1. Ge2Bi2Se5 (space group Cm), (010) surface, 5.7 Å film: PBEsol specific surface energy 0.16 J/m2
2. ThCr2Si2-type BaRh$_{2}$As$_{2}$, Ru-on-Rh substitution, dopant: Ru, 25%: r2SCAN+rVV10 DOS near E$_{F}$ (about ±0.4 eV) 0.534 states/eV per atom
3. tetragonal Ta$_{5}$Mo$_{4}$(100) (space group I4/mmm), film thickness 14.5 Å: EAM (force field) specific surface energy 2.39 J/m2
4. scheelite-type BaMoO4 (space group I41/a), (001) surface, 6.3 Å film: LDA ionization potential 6.73 eV
5. cubic Y$_{4}$Ir$_{7}$Ge$_{6}$ (space group Im$\bar{3}$m), neutral Ge-on-Ir antisite (4-fold site), 34-atom host supercell: AM05 DOS near E$_{F}$ (about ±0.4 eV) 0.280 states/eV per atom
6. Ta4W3Mo4 (space group C2/m), (110) surface, 4.4 Å film: PBEsol electron work function 4.51 eV
7. trigonal Al$_{4}$N$_{2}$PAs (space group P3m1), C-on-As substitution, substituted fraction x = 1/4: HSE06 (remark: doubtful: it includes the strain energy of another functional's geometry) substitutional energy -0.22 eV
8. TiW6 (space group R-3m), neutral W-on-Ti antisite, 28-atom cell: PBEsol DOS near E$_{F}$ (about ±0.4 eV) 0.422 states/eV per atom